Simulation summary

Formula; System; Method; Remark; Passivation reaction energy (negative if exothermic) exchanging atoms with H2 molecules (Fermi level at mid-gap of amorphous InGaZnO4) [eV]
a Ga vacancy with added 2 H near the interface of amorphous Al2O3 on amorphous InGaZnO4; 2.2 Å into the amorphous InGaZnO4 from interface 1; r2SCAN; "one site in one model; an unsure charge correction; the passivant doesn't stay bonded at the defect; includes a wider rearrangement of the stack; not checked against measurements"; -4.28